DFT results

crystal; system; functional; remark; result
Si–N bond-breaking step in wet etching of silicon nitride by aqueous HF (SiF-NH at one corner of a Si4(NH)6 cage cluster, H at the others); with 3 extra explicit water molecules and 1 M etchant, via an associative route; LC-ωPBE-D3(BJ)/SMD//B3LYP-D4; this method missed its lab check; "relative Gibbs energy of the pre-reactive complex (25 °C, separated reactants as zero) 16.0 kJ mol⁻¹; Gibbs energy of activation Δ‡G for TS1 measured from the isolated reactants (formation of the Si-F bond, 25 °C) 31.5 kJ mol⁻¹; Gibbs free energy of the first intermediate (adduct) relative to the separated reactants at 25 °C -57.1 kJ mol⁻¹; Gibbs free energy change from the separated reactants to the second intermediate, an adduct, at 25 °C -49.3 kJ mol⁻¹; ΔG(separated reactants → product complex) at 25 °C -118.7 kJ mol⁻¹"
H3PO4-assisted hydrolysis of the Si–N bond in the SiCN cluster model Si(CH2SiH3)(OH)2-NHSiH3 in aqueous solution; with 3 extra explicit water molecules and 1 M etchant, via an associative route; ωB97M-V/C-PCM//B3LYP-D4; this method missed its lab check; "relative Gibbs energy of the pre-reactive complex (25 °C, separated reactants as zero) 30.4 kJ mol⁻¹; Gibbs energy of activation Δ‡G for TS1 measured from the isolated reactants (formation of the Si-O bond, 25 °C) 45.5 kJ mol⁻¹; Gibbs free energy of the first intermediate (adduct) relative to the separated reactants at 25 °C 34.2 kJ mol⁻¹; Gibbs free energy change from the separated reactants to the second intermediate, an adduct, at 25 °C 24.7 kJ mol⁻¹; G_rel of the 3rd TS (Si-N bond-breaking step, T = 25 °C, zero at isolated reactants) 26.1 kJ mol⁻¹; ΔG(separated reactants → product complex) at 25 °C -31.8 kJ mol⁻¹"
aqueous cleavage of the Si-O bond of Si(OSiH3)(OH)2-OSiH3 (a cluster model of SiO2) by water (helped by acetic acid); with 3 extra explicit water molecules and 1 M etchant, via an associative route; PBE0-D3(BJ)/SMD//B3LYP-D4; this method missed its lab check; "relative Gibbs energy of the pre-reactive complex (25 °C, separated reactants as zero) 8.8 kJ mol⁻¹; Gibbs energy of activation Δ‡G for TS1 measured from the isolated reactants (formation of the Si-O bond, 25 °C) 62.5 kJ mol⁻¹; Gibbs free energy of the first intermediate (adduct) relative to the separated reactants at 25 °C 54.1 kJ mol⁻¹; Gibbs free energy change from the separated reactants to the second intermediate, an adduct, at 25 °C 74.4 kJ mol⁻¹; free energy of adduct intermediate IM3 with respect to the isolated reactants at 25 °C 74.2 kJ mol⁻¹; ΔG(separated reactants → product complex) at 25 °C 26.5 kJ mol⁻¹"
Si–Si scission by F⁻(aq) at SiF2-Si in a Si(100) cluster model (edge site, H-terminated Si10 cage); with 3 extra explicit water molecules and 1 M etchant, via an associative route; ωB97M-V/C-PCM//B3LYP-D4; this method missed its lab check; "relative Gibbs energy of the pre-reactive complex (25 °C, separated reactants as zero) 42.1 kJ mol⁻¹; Gibbs free energy of the first intermediate (adduct) relative to the separated reactants at 25 °C -12.3 kJ mol⁻¹; Gibbs energy of the second transition state relative to the separated reactants (Si-O forms and Si-Si breaks, 25 °C) 26.0 kJ/mol; second-intermediate free energy referenced to the free reactants (bond broken, entering group bonded to the centre, 25 °C) 13.5 kJ mol⁻¹; ΔG(separated reactants → H-transfer TS3) at 25 °C 15.0 kJ mol⁻¹; ΔG(separated reactants → product complex) at 25 °C -114.8 kJ mol⁻¹"
Ge–O bond cleavage in Ge(OH)3-OGeH3 (a cluster model of GeO2) by HF in aqueous solution; with 3 extra explicit water molecules and 1 M etchant, via an associative route; PBE0-D3(BJ)/SMD//B3LYP-D4; this method missed its lab check; "relative Gibbs energy of the pre-reactive complex (25 °C, separated reactants as zero) 11.7 kJ mol⁻¹; Gibbs activation energy ΔG‡ of TS1 measured from the separate reactants (2 H transfers with formation of the Ge-F bond, 25 °C) 44.9 kJ mol⁻¹; Gibbs free energy of the first intermediate (adduct) relative to the separated reactants at 25 °C 20.1 kJ mol⁻¹; Gibbs free energy change from the separated reactants to the second intermediate, an adduct, at 25 °C 12.8 kJ mol⁻¹; G_rel of the 3rd TS (Ge-O bond-breaking step, T = 25 °C, zero at isolated reactants) 26.8 kJ mol⁻¹; ΔG(separated reactants → product complex) at 25 °C 16.1 kJ mol⁻¹"
aqueous cleavage of the Si-O bond of Si(OSiH3)F2-OSiH3 (a cluster model of SiO2) by water (helped by acetic acid); with 3 extra explicit water molecules and 1 M etchant, via an associative route; ωB97M-V/C-PCM//B3LYP-D4; this method missed its lab check; "relative Gibbs energy of the pre-reactive complex (25 °C, separated reactants as zero) 37.2 kJ mol⁻¹; Gibbs energy of activation Δ‡G for TS1 measured from the isolated reactants (formation of the Si-O bond, 25 °C) 49.1 kJ mol⁻¹; Gibbs free energy of the first intermediate (adduct) relative to the separated reactants at 25 °C 31.7 kJ mol⁻¹; free energy of the second transition state (2 hydrogen transfers) with respect to the isolated reactants at 25 °C 57.1 kJ mol⁻¹; Gibbs free energy change from the separated reactants to the second intermediate, an adduct, at 25 °C 44.3 kJ mol⁻¹; ΔG(separated reactants → H-transfer TS3) at 25 °C 56.5 kJ mol⁻¹"
silicon nitride wet-etch step in which H2O cleaves the Si-N bond of the model cluster SiF3-NH2 in aqueous solution; pure water, 3 explicit water molecules added, via the associative pathway; ωB97M-V/C-PCM//B3LYP-D4; this method missed its lab check; "relative Gibbs energy of the pre-reactive complex (25 °C, separated reactants as zero) 25.2 kJ mol⁻¹; Gibbs free energy of the first intermediate (adduct) relative to the separated reactants at 25 °C 13.5 kJ mol⁻¹; Gibbs free energy change from the separated reactants to the second intermediate, an adduct, at 25 °C 26.1 kJ mol⁻¹; free energy of adduct intermediate IM3 with respect to the isolated reactants at 25 °C -44.7 kJ mol⁻¹; G_rel of the 4th TS (Si–N bond-breaking step, 25 °C, separated reactants as reference) -10.0 kJ mol⁻¹; ΔG(separated reactants → product complex) at 25 °C -80.8 kJ mol⁻¹"
the aqueous oxidation of the Ge-Si bond of GeH(SiH3)2-SiH3 (a cluster model of SiGe) by H2O2; 3 further explicit waters, etchant at 1 mol/L, one-step oxidation; PBE0-D3(BJ)/SMD//B3LYP-D4; this method missed its lab check; "relative Gibbs energy of the pre-reactive complex (25 °C, separated reactants as zero) 32.0 kJ mol⁻¹; Gibbs energy of the transition state relative to the separated reactants (Ge-O forms, Si-O forms, Ge-Si breaks, O-O breaks and 4 H transfers, 25 °C) 115.2 kJ/mol; ΔG(separated reactants → product complex) at 25 °C -371.3 kJ mol⁻¹"
aqueous-phase silicon–nitrogen bond hydrolysis assisted by H3PO4 in silicon nitride modeled as the Si(NH2)3-NHSiH3 cluster; with 3 extra explicit water molecules and 1 M etchant, via an associative route; ωB97M-V/SMD//B3LYP-D4; this method missed its lab check; "relative Gibbs energy of the pre-reactive complex (25 °C, separated reactants as zero) -7.0 kJ mol⁻¹; Gibbs energy of activation Δ‡G for TS1 measured from the isolated reactants (formation of the Si-O bond, 25 °C) 5.1 kJ mol⁻¹; Gibbs free energy of the first intermediate (adduct) relative to the separated reactants at 25 °C -11.0 kJ mol⁻¹; Gibbs free energy change from the separated reactants to the second intermediate, an adduct, at 25 °C 1.5 kJ mol⁻¹; free energy of adduct intermediate IM3 with respect to the isolated reactants at 25 °C -61.9 kJ mol⁻¹; G(INT4, adduct) − G(separated reactants) at 25 °C -41.0 kJ mol⁻¹"
Si–Cl bond cleavage by F⁻ in SiH(SiH3)2–Cl (a cluster model of halogen-etched silicon) in aqueous solution; with 3 extra explicit water molecules and 1 M etchant, via an associative route; PBE0-D3(BJ)/SMD//B3LYP-D4; this method missed its lab check; "relative Gibbs energy of the pre-reactive complex (25 °C, separated reactants as zero) 38.5 kJ mol⁻¹; ΔG_IM relative to the sum of the isolated reactants (adduct intermediate, T = 25 °C) -20.5 kJ mol⁻¹; ΔG(separated reactants → product complex) at 25 °C -26.2 kJ mol⁻¹"
NH3-assisted hydrolysis of the Si–Ge bond in the SiGe cluster model Si(GeH3)(OH)2-GeH3 in aqueous solution; with 3 extra explicit water molecules and 1 M etchant, via an associative route; LC-ωPBE-D3(BJ)/SMD//B3LYP-D4; this method missed its lab check; "relative Gibbs energy of the pre-reactive complex (25 °C, separated reactants as zero) 10.1 kJ mol⁻¹; Gibbs free energy of the first intermediate (adduct) relative to the separated reactants at 25 °C 58.4 kJ mol⁻¹; second-intermediate free energy referenced to the free reactants (bond broken, entering group bonded to the centre, 25 °C) 14.5 kJ mol⁻¹; ΔG(separated reactants → H-transfer TS3) at 25 °C 25.1 kJ mol⁻¹; ΔG(separated reactants → product complex) at 25 °C -77.8 kJ mol⁻¹"
aqueous-phase scission of the silicon–germanium bond in Si(GeH3)2(OH)-GeH3 (a molecular model for SiGe) by the F⁻ ion; with 3 extra explicit water molecules and 1 M etchant, via an associative route; r²SCAN-D4/SMD//B3LYP-D4; this method missed its lab check; "relative Gibbs energy of the pre-reactive complex (25 °C, separated reactants as zero) 14.7 kJ mol⁻¹; Gibbs energy of activation Δ‡G for TS1 measured from the isolated reactants (formation of the Si-F bond, 25 °C) 42.7 kJ mol⁻¹; Gibbs free energy of the first intermediate (adduct) relative to the separated reactants at 25 °C 30.4 kJ mol⁻¹; second-intermediate free energy referenced to the free reactants (bond broken, entering group bonded to the centre, 25 °C) 41.7 kJ mol⁻¹; ΔG(separated reactants → H-transfer TS3) at 25 °C 29.4 kJ mol⁻¹; ΔG(separated reactants → product complex) at 25 °C -40.5 kJ mol⁻¹"
cleavage of the Zr–O bond by H2O2 (O–O bond retained) in water for the Zr(OH)3-OZr(OH)3 cluster model of ZrO2; 3 extra explicit H2O, [etchant] = 1 M, incoming ligand coordinates to the metal first; ωB97M-V/SMD//B3LYP-D4; "this method missed its lab check; includes the metal's uptake of water; the metal may hold too few waters; forms with a further bridge, which can be much lower, were left out"; "relative Gibbs energy of the pre-reactive complex (25 °C, separated reactants as zero) -41.4 kJ mol⁻¹; Gibbs energy of activation Δ‡G for TS1 measured from the isolated reactants (formation of the Zr-O bond, 25 °C) -31.4 kJ mol⁻¹; ΔG of the first intermediate (bond unbroken, new non-aqua ligand on the metal) vs. separated reactants at 25 °C -54.2 kJ mol⁻¹; ΔG of TS2 vs. separated reactants (H transfer, 25 °C) -52.7 kJ mol⁻¹; ΔG(separated reactants → Int2) at 25 °C, with the bond still intact and a new ligand other than water on the metal -75.1 kJ mol⁻¹; TS3 free energy relative to infinitely separated reactants (Zr–O bond-forming step with 3 H transfers, T = 25 °C) -44.5 kJ mol⁻¹"
aqueous-phase silicon–nitrogen bond hydrolysis assisted by H3PO4 in silicon nitride modeled as the Si(NHSiH3)F2-NHSiH3 cluster; with 3 extra explicit water molecules and 1 M etchant, via an associative route; LC-ωPBE-D3(BJ)/SMD//B3LYP-D4; this method missed its lab check; "relative Gibbs energy of the pre-reactive complex (25 °C, separated reactants as zero) 25.8 kJ mol⁻¹; Gibbs energy of activation Δ‡G for TS1 measured from the isolated reactants (formation of the Si-O bond, 25 °C) 34.1 kJ mol⁻¹; Gibbs free energy of the first intermediate (adduct) relative to the separated reactants at 25 °C 23.4 kJ mol⁻¹; free energy of the second transition state (2 hydrogen transfers) with respect to the isolated reactants at 25 °C 23.6 kJ mol⁻¹; Gibbs free energy change from the separated reactants to the second intermediate, an adduct, at 25 °C -3.8 kJ mol⁻¹; ΔG(separated reactants → H-transfer TS3) at 25 °C 30.4 kJ mol⁻¹"
the aqueous oxidation of the Si-Ge bond of Si(GeH3)(OH)2-GeH3 (a cluster model of SiGe) by peracetic acid with HF; 3 further explicit waters, etchant at 1 mol/L, its parts already together, multistep oxidation; ωB97M-V/SMD//B3LYP-D4; this method missed its lab check; "relative Gibbs energy of the pre-reactive complex (25 °C, separated reactants as zero) 12.1 kJ mol⁻¹; G_rel of the Si–O bond-forming, H-transfer transition state TS1 (25 °C, zero at separated reactants) 67.2 kJ mol⁻¹; ΔG_IM relative to the sum of the isolated reactants (adduct intermediate, T = 25 °C) 55.6 kJ mol⁻¹; Gibbs free energy of TS2 (Ge–O bond formation, Si–Ge and O–O bond cleavage) relative to the separated reactants at 25 °C 81.5 kJ mol⁻¹; ΔG(separated reactants → product complex) at 25 °C -476.1 kJ mol⁻¹"
reaction in water in which HO2⁻ retains its O–O bond while cleaving the Ge–O bond of a Ge(OH)3-OGe(OH)3 cluster used to model GeO2; with 3 extra explicit water molecules and 1 M etchant, via an associative route; PBE0-D3(BJ)/SMD//B3LYP-D4; this method missed its lab check; "relative Gibbs energy of the pre-reactive complex (25 °C, separated reactants as zero) -25.0 kJ mol⁻¹; G_rel of the Ge–O bond-forming, H-transfer transition state TS1 (25 °C, zero at separated reactants) -3.3 kJ mol⁻¹; ΔG_IM relative to the sum of the isolated reactants (adduct intermediate, T = 25 °C) -26.5 kJ mol⁻¹; free energy of the second transition state (Ge–O bond breaking) relative to the isolated reactants at 25 °C 10.5 kJ mol⁻¹; ΔG(separated reactants → product complex) at 25 °C -24.3 kJ mol⁻¹"
the aqueous cleavage of the Si-F bond of Si(SiH3)3-F (a cluster model of silicon after a halogen's etch) by NH3; 3 further explicit waters, etchant at 1 mol/L, associative path; PBE0-D3(BJ)/SMD//B3LYP-D4; this method missed its lab check; "relative Gibbs energy of the pre-reactive complex (25 °C, separated reactants as zero) 28.7 kJ mol⁻¹; Gibbs energy of activation Δ‡G for TS1 measured from the isolated reactants (formation of the Si-N bond, 25 °C) 52.2 kJ mol⁻¹; ΔG_IM relative to the sum of the isolated reactants (adduct intermediate, T = 25 °C) 28.1 kJ mol⁻¹; free energy of the second transition state (Si–F bond breaking) relative to the isolated reactants at 25 °C 75.4 kJ mol⁻¹; ΔG(separated reactants → product complex) at 25 °C 48.7 kJ mol⁻¹"
Si(NHSiH3)3-NH2 + H3PO4 reaction in water (Si–N bond breaking, silicon nitride cluster model); with 3 extra explicit water molecules and 1 M etchant, via an associative route; PBE0-D3(BJ)/SMD//B3LYP-D4; this method missed its lab check; "relative Gibbs energy of the pre-reactive complex (25 °C, separated reactants as zero) -11.8 kJ mol⁻¹; Gibbs energy of activation Δ‡G for TS1 measured from the isolated reactants (formation of the Si-O bond, 25 °C) 18.8 kJ mol⁻¹; Gibbs free energy of the first intermediate (adduct) relative to the separated reactants at 25 °C -24.8 kJ mol⁻¹; ΔG of TS2 vs. separated reactants (H transfer, 25 °C) -25.8 kJ mol⁻¹; Gibbs free energy change from the separated reactants to the second intermediate, an adduct, at 25 °C -31.5 kJ mol⁻¹; G_rel of the 3rd TS (Si-N bond-breaking step, T = 25 °C, zero at isolated reactants) -6.3 kJ mol⁻¹"
joint attack of HF and H3O⁺ on Si(OH)3-OSn(OH)3 (a cluster representing tin silicate) that breaks the Si–O bond in water; explicit solvation by 3 extra waters, 1 molar etchant in preassociated form, associative channel; ωB97M-V/SMD//B3LYP-D4; "this method missed its lab check; includes the metal's uptake of water; the metal may hold too few waters; forms with a further bridge, which can be much lower, were left out"; "relative Gibbs energy of the pre-reactive complex (25 °C, separated reactants as zero) -70.2 kJ mol⁻¹; G_rel of the Si–F bond-forming, H-transfer transition state TS1 (25 °C, zero at separated reactants) -26.3 kJ mol⁻¹; Gibbs free energy of the first intermediate (adduct) relative to the separated reactants at 25 °C -39.5 kJ mol⁻¹; free energy of the second transition state (2 hydrogen transfers) with respect to the isolated reactants at 25 °C -28.5 kJ mol⁻¹; Gibbs free energy change from the separated reactants to the second intermediate, an adduct, at 25 °C -59.8 kJ mol⁻¹; G_rel of the 3rd TS (Si-O bond-breaking step, T = 25 °C, zero at isolated reactants) -44.3 kJ mol⁻¹"
aqueous In–N oxidation reaction between H2O2 and the In(OH)2(H2O)–NH2 molecular cluster model of InN; 3 more waters included explicitly, 1 mol dm⁻³ etchant, oxidation proceeds stepwise; LC-ωPBE-D3(BJ)/SMD//B3LYP-D4; "this method missed its lab check; includes the metal's uptake of water; the metal may hold too few waters"; "relative Gibbs energy of the pre-reactive complex (25 °C, separated reactants as zero) -3.8 kJ mol⁻¹; Gibbs energy of activation Δ‡G for TS1 measured from the isolated reactants (formation of the In-O bond, 25 °C) 34.1 kJ mol⁻¹; free energy at 25 °C of the intermediate with the bond unbroken and a new non-aqua ligand on the metal centre, relative to the isolated reactants 0.1 kJ mol⁻¹; Gibbs energy of the second transition state relative to the separated reactants (In-O forms, N-O forms, In-N breaks and O-O breaks, 25 °C) 165.8 kJ/mol; ΔG(separated reactants → product complex) at 25 °C -82.7 kJ mol⁻¹"
the aqueous cleavage of the Si-O bond of Si(OH)2-O in the ring Si(OH)2O(Si(OH)2O)2 (a cluster model of strained SiO2) by water (helped by H3PO4); 3 further explicit waters, etchant at 1 mol/L, associative path; LC-ωPBE-D3(BJ)/SMD//B3LYP-D4; this method missed its lab check; "relative Gibbs energy of the pre-reactive complex (25 °C, separated reactants as zero) 12.7 kJ mol⁻¹; Gibbs energy of activation Δ‡G for TS1 measured from the isolated reactants (formation of the Si-O bond, 25 °C) 37.3 kJ mol⁻¹; ΔG_IM relative to the sum of the isolated reactants (adduct intermediate, T = 25 °C) 34.9 kJ mol⁻¹; free energy of the second transition state (Si–O bond breaking and 3 hydrogen transfers) with respect to the isolated reactants at 25 °C 68.0 kJ mol⁻¹; ΔG(separated reactants → product complex) at 25 °C 26.9 kJ mol⁻¹"
aqueous-phase scission of the tin–oxygen bond in Sn(OH)3-OSn(OH)3 (a molecular model for SnO2) by the Cl⁻ ion; 3 extra explicit H2O, [etchant] = 1 M, incoming ligand coordinates to the metal first; ωB97M-V/C-PCM//B3LYP-D4; "this method missed its lab check; includes the metal's uptake of water; the metal may hold too few waters; forms with a further bridge, which can be much lower, were left out"; "relative Gibbs energy of the pre-reactive complex (25 °C, separated reactants as zero) -94.1 kJ mol⁻¹; Gibbs energy of activation Δ‡G for TS1 measured from the isolated reactants (formation of the Sn-Cl bond, 25 °C) -73.8 kJ mol⁻¹; free energy at 25 °C of the intermediate with the bond unbroken and a new non-aqua ligand on the metal centre, relative to the isolated reactants -119.6 kJ mol⁻¹; free energy of the second transition state (Sn–O bond breaking) relative to the isolated reactants at 25 °C -78.2 kJ mol⁻¹; ΔG(separated reactants → product complex) at 25 °C -78.1 kJ mol⁻¹"
Si–O bond cleavage in Si(OH)2F-OSiH3 (SiO2 cluster model) by HF with HCl in aqueous solution; explicit solvation by 3 extra waters, 1 molar etchant in preassociated form, associative channel; LC-ωPBE-D3(BJ)/SMD//B3LYP-D4; this method missed its lab check; "relative Gibbs energy of the pre-reactive complex (25 °C, separated reactants as zero) 16.1 kJ mol⁻¹; G_rel of the Si–F bond-forming, H-transfer transition state TS1 (25 °C, zero at separated reactants) 50.6 kJ mol⁻¹; Gibbs free energy of the first intermediate (adduct) relative to the separated reactants at 25 °C 28.5 kJ mol⁻¹; ΔG of TS2 vs. separated reactants (H transfer, 25 °C) 34.7 kJ mol⁻¹; Gibbs free energy change from the separated reactants to the second intermediate, an adduct, at 25 °C 36.5 kJ mol⁻¹; ΔG(separated reactants → product complex) at 25 °C 11.5 kJ mol⁻¹"
Zr–O bond cleavage in ZrF3-OZr(OH)3 (a cluster model of ZrO2) by HF in aqueous solution; 3 extra explicit H2O, [etchant] = 1 M, incoming ligand coordinates to the metal first; ωB97M-V/SMD//B3LYP-D4; "this method missed its lab check; includes the metal's uptake of water; the metal may hold too few waters; forms with a further bridge, which can be much lower, were left out"; "relative Gibbs energy of the pre-reactive complex (25 °C, separated reactants as zero) -91.5 kJ mol⁻¹; G_rel of the Zr–F bond-forming, H-transfer transition state TS1 (25 °C, zero at separated reactants) -64.0 kJ mol⁻¹; free energy at 25 °C of the intermediate with the bond unbroken and a new non-aqua ligand on the metal centre, relative to the isolated reactants -150.7 kJ mol⁻¹; free energy of the second transition state (Zr–O bond breaking) relative to the isolated reactants at 25 °C -93.7 kJ mol⁻¹; ΔG(separated reactants → product complex) at 25 °C -101.8 kJ mol⁻¹"